Calculated properties

HSE06 with spin-orbit coupling where it matters, over all directions gives BaIn2Te4 (space group Cccm) a conduction-band effective mass of 0.31 m_e.

r2SCAN+rVV10, without spin-orbit coupling, over all directions gives calcium scandate (CaSc2O4) (space group Pnma) a conduction-band effective mass of 1.04 m_e.